Computed values

[PBEsol on HSE06 geometries] diamond-cubic germanium, vacancy, at the measured lattice, charge -2, spin 1, about C3v symmetry, nucleus: Ge with 4 Ge at 2.46 to 2.52 Å, 4.44 Å from the atom with the most spin, mean of 3 alike (remark: the ground state is unsure; probably depends on the cell's size; sensitive to the k-mesh; the isotropic part lacks core polarization): isotropic ⁷³Ge hyperfine constant = -2.88 MHz, ⁷³Ge axial hyperfine parameter b (defined by A∥ = a + 2b) = -0.45 MHz
[PBEsol on HSE06 geometries] zinc blende SiGe, germanium–silicon divacancy, an ordered alloy, charge -2, spin 1, about Cs symmetry, nucleus: Ge with 3 Si at 2.41 to 2.42 Å, with the most spin, mean of 2 alike (remark: not a gapped ground state in this method; the isotropic part lacks core polarization): isotropic ⁷³Ge hyperfine constant = -68.9 MHz, ⁷³Ge axial hyperfine parameter b (defined by A∥ = a + 2b) = -4.47 MHz
[DD-PBE0 on HSE06 geometries] hexagonal germanium dioxide, oxygen divacancy, charge -1, spin 1/2, about C2 symmetry, nucleus: Ge with 3 O at 1.80 to 1.82 Å, 2.74 Å from the atom with the most spin, mean of 2 alike (remark: the isotropic part lacks core polarization): isotropic ⁷³Ge hyperfine constant = -441 MHz, ⁷³Ge axial hyperfine parameter b (defined by A∥ = a + 2b) = -6.80 MHz